Simulation summary

We ran r²SCAN on Zn4ScLa3(110) surface (P4/mmm, no. 123) (t_film = 12.3 Å) and found that its DOS near EF (about ±0.2 eV) is 0.923 states/eV per atom.

When PdTa2(001) surface (Fmmm, no. 69) (t_film = 12.8 Å) is calculated with HSE12, the DOS near EF (about ±0.2 eV) is 0.734 states/eV per atom.

We ran GGA-PBEsol on Au2Ni4Si7(001) surface (C2/m, no. 12) (t_film = 14.9 Å) and found that its DOS near EF (about ±0.2 eV) is 0.371 states/eV per atom.

When LaCa (P4/nmm, no. 129) is calculated with GGA-PBEsol, the DOS near EF (about ±0.2 eV) is 1.277 states/eV per atom.

We ran GGA-PBEsol on Zn2ZrMg(110) surface (P4/mmm, no. 123) (t_film = 10.9 Å) and found that its DOS near EF (about ±0.2 eV) is 0.684 states/eV per atom.

When the (101) surface of Ag3Cu2 (P4/nmm) (5.6 Å film) is calculated with HSE, the DOS near EF (about ±0.2 eV) is 0.227 states/eV per atom.

When YLa2Mg(100) surface (C2/m, no. 12) (t_film = 7.8 Å) is calculated with GGA-PBEsol, the DOS near EF (about ±0.2 eV) is 1.393 states/eV per atom.

We ran r²SCAN on a two-dimensional crystal of Nb2Se3 (P3m1, no. 156) (3-layer stack) and found that its DOS near EF (about ±0.2 eV) is 0.458 states/eV per atom.